Relaxed structures from a DFT study of the aqueous oxidation of the Si-Si bond of SiH(SiH3)(OH)-SiH3 (a cluster model of silicon) by H2O2 with HCl; 3 further explicit waters, its parts already together, multistep oxidation

They can include metastable forms and fragments. Learned potentials proposed many of the starting structures.

The reactants' complex (1 Cl, 17 H, 6 O and 3 Si atoms, singlet), relaxed in B3LYP-D4 in a continuum of water:
27
pbc="F F F"
O 0 0.685 -1.398
Si 0.74 -0.753 -1.861
Si 2.973 -0.873 -1.132
Si -0.527 -2.584 -1.1
O 0.41 -0.596 1.693
O 0.849 0.53 2.471
Cl 1.661 2.568 0.31
O -2.321 -0.562 1.746
O -2.222 1.148 -0.147
O -1.338 3.278 0.97
H 0.562 1.337 -0.896
H 0.737 -0.792 -3.351
H 3.075 -0.893 0.348
H 3.536 -2.147 -1.659
H 3.787 0.252 -1.662
H -0.23 -2.917 0.317
H -0.205 -3.771 -1.938
H -1.982 -2.298 -1.223
H 1.085 -1.273 1.877
H -2.732 -1.406 1.5
H 1.158 1.164 1.767
H -2.317 0.439 0.599
H -1.359 -0.75 1.842
H -1.41 0.886 -0.698
H -1.944 2.03 0.307
H -1.614 4.102 0.538
H -0.371 3.195 0.783

The products' complex (1 Cl, 17 H, 6 O and 3 Si atoms, singlet), relaxed in B3LYP-D4 in a continuum of water:
27
pbc="F F F"
O -1.214 0.955 -0.814
Si 0.212 1.317 -1.574
Si 1.213 3.265 -0.727
Si 1.858 -1.284 -2.094
O 1.287 0.075 -1.329
O -2.107 -0.994 3.175
Cl -1.028 1.754 2.136
O -1.846 -1.74 -0.682
O 1.246 -0.375 1.565
O -0.573 -2.193 1.492
H -1.266 1.194 0.151
H -0.109 1.358 -3.019
H 2.199 3.762 -1.724
H 1.931 2.967 0.538
H 0.204 4.328 -0.488
H 0.969 -1.616 -3.234
H 1.868 -2.388 -1.109
H 3.232 -1.027 -2.581
H -1.532 -2.189 -1.483
H -1.884 -0.069 2.906
H -3.054 -1.095 2.987
H -1.046 -2.076 0.584
H -1.678 -0.779 -0.827
H 1.47 -0.183 0.634
H 0.66 0.371 1.836
H -1.226 -1.809 2.185
H 0.214 -1.529 1.495

An intermediate (1 Cl, 17 H, 6 O and 3 Si atoms, singlet), relaxed in B3LYP-D4 in a continuum of water:
27
pbc="F F F"
O -1.296 1.469 -2.191
Si -1.119 -0.029 -0.267
Si 0.4 1.599 0.491
Si -3.392 0.514 -0.097
O -0.843 -1.177 1.053
O -1.698 -2.339 0.868
Cl 2.677 -1.146 -1.369
O 2.778 -0.995 3.113
O 1.563 -2.137 1.175
O 1.038 0.717 -3.367
H -1.354 2.432 -2.093
H -0.759 -0.861 -1.431
H 1.194 1.113 1.65
H -0.39 2.778 0.94
H 1.327 2.041 -0.577
H -3.568 1.989 -0.146
H -3.959 0.024 1.189
H -4.172 -0.087 -1.211
H 0.606 -1.79 1.185
H -2.233 -2.322 1.683
H -0.449 1.292 -2.679
H 3.734 -1.168 3.116
H 2.696 -0.032 3.012
H 1.974 -1.813 0.293
H 2.071 -1.678 1.946
H 1.529 0.156 -2.722
H 1.643 1.449 -3.564
